Calculated properties

MnPF (P-1) by r²SCAN → Bader partial charge averaged over Mn sites 1.34 e, Bader partial charge averaged over P sites -0.53 e, Bader partial charge averaged over F sites -0.82 e
AgBiNpS$_{4}$ (Imma) by r2SCAN+rVV10 → Bader partial charge averaged over Ag sites 0.51 e, Bader partial charge averaged over Bi sites 1.37 e, Bader partial charge averaged over Np sites 2.03 e, Bader partial charge averaged over S sites -0.98 e
SrFe$_{2}$O$_{4}$ (P2$_{1}$/c) by r2SCAN+U → Bader partial charge averaged over Sr sites 1.66 e, Bader partial charge averaged over Fe sites 1.78 e, Bader partial charge averaged over O sites -1.30 e
Ta$_{4}$Pd$_{3}$Se$_{16}$ (C2/m) by r2SCAN+rVV10 → Bader partial charge averaged over Pd sites 0.19 e, Bader partial charge averaged over Ta sites 1.86 e, Bader partial charge averaged over Se sites -0.50 e
C18H12Cl2N2O (P-1) by r2SCAN+rVV10 → Bader partial charge averaged over C sites 0.12 e, Bader partial charge averaged over H sites 0.09 e, Bader partial charge averaged over O sites -1.19 e, Bader partial charge averaged over N sites -0.81 e, Bader partial charge averaged over Cl sites -0.24 e
MnPdPt4As (P4/mmm) by r²SCAN → Bader partial charge averaged over Mn sites 1.12 e, Bader partial charge averaged over Pd sites -0.13 e, Bader partial charge averaged over Pt sites -0.36 e, Bader partial charge averaged over As sites 0.47 e
Li$_{4}$NiPtO$_{6}$ (C2) by r2SCAN+U → Bader partial charge averaged over Li sites 0.90 e, Bader partial charge averaged over Ni sites 1.51 e, Bader partial charge averaged over Pt sites 1.58 e, Bader partial charge averaged over O sites -1.12 e
Sc4Ni2RhZn (R-3m) by r²SCAN → Bader partial charge averaged over Sc sites 1.51 e, Bader partial charge averaged over Ni sites -1.45 e, Bader partial charge averaged over Rh sites -1.95 e, Bader partial charge averaged over Zn sites -1.18 e
TiP$_{2}$S$_{6}$ (Fdd2) by r²SCAN → Bader partial charge averaged over Ti sites 1.88 e, Bader partial charge averaged over P sites 1.36 e, Bader partial charge averaged over S sites -0.77 e
orthorhombic TiNiSi by r²SCAN → Bader partial charge averaged over Ti sites 1.41 e, Bader partial charge averaged over Ni sites -0.71 e, Bader partial charge averaged over Si sites -0.71 e
Ta2Rh3 (Fdd2) by r²SCAN → Bader partial charge averaged over Ta sites 1.36 e, Bader partial charge averaged over Rh sites -0.91 e
NiSbF$_{5}$ (P-1) by r2SCAN+U → Bader partial charge averaged over Ni sites 1.51 e, Bader partial charge averaged over Sb sites 2.24 e, Bader partial charge averaged over F sites -0.75 e
Zr$_{5}$P$_{2}$Se$_{4}$ (R-3m) by r2SCAN+rVV10 → Bader partial charge averaged over Zr sites 1.70 e, Bader partial charge averaged over P sites -1.87 e, Bader partial charge averaged over Se sites -1.19 e
AgWO$_{4}$ (P2/c) by r²SCAN → Bader partial charge averaged over Ag sites 1.15 e, Bader partial charge averaged over W sites 3.09 e, Bader partial charge averaged over O sites -1.06 e
Co4AlGe3 (R3) by r²SCAN → Bader partial charge averaged over Co sites -0.44 e, Bader partial charge averaged over Al sites 1.95 e, Bader partial charge averaged over Ge sites -0.06 e
Y2AgGa9 (P4/mmm) by r²SCAN → Bader partial charge averaged over Y sites 1.51 e, Bader partial charge averaged over Ag sites -0.25 e, Bader partial charge averaged over Ga sites -0.31 e
ScTiRh$_{2}$ (P4/mmm) by r²SCAN → Bader partial charge averaged over Sc sites 1.56 e, Bader partial charge averaged over Ti sites 1.45 e, Bader partial charge averaged over Rh sites -1.51 e
CuMg$_{2}$InS$_{4}$ (I-42m) by r²SCAN → Bader partial charge averaged over Cu sites 0.53 e, Bader partial charge averaged over Mg sites 1.67 e, Bader partial charge averaged over In sites 1.33 e, Bader partial charge averaged over S sites -1.30 e
Ag$_{6}$Au$_{5}$Zn (C2/m) by r²SCAN → Bader partial charge averaged over Ag sites 0.12 e, Bader partial charge averaged over Au sites -0.25 e, Bader partial charge averaged over Zn sites 0.56 e
TaRu$_{4}$Ga$_{3}$ (I4/mmm) by r²SCAN → Bader partial charge averaged over Ta sites 1.46 e, Bader partial charge averaged over Ru sites -0.72 e, Bader partial charge averaged over Ga sites 0.47 e
ScMn$_{2}$Si$_{2}$ (Pbcm) by r²SCAN → Bader partial charge averaged over Sc sites 1.53 e, Bader partial charge averaged over Mn sites 0.11 e, Bader partial charge averaged over Si sites -0.87 e
SrCa2PdO5 (Immm) by r²SCAN → Bader partial charge averaged over Sr sites 1.63 e, Bader partial charge averaged over Ca sites 1.56 e, Bader partial charge averaged over Pd sites 1.49 e, Bader partial charge averaged over O sites -1.25 e
Ti$_{6}$RhAu (Pm-3) by r²SCAN → Bader partial charge averaged over Ti sites 0.84 e, Bader partial charge averaged over Rh sites -2.53 e, Bader partial charge averaged over Au sites -2.50 e
copper oxychloride (P2$_{1}$/m) by r2SCAN+U+rVV10 → Bader partial charge averaged over Cu sites 1.25 e, Bader partial charge averaged over O sites -1.19 e, Bader partial charge averaged over H sites 0.60 e, Bader partial charge averaged over Cl sites -0.73 e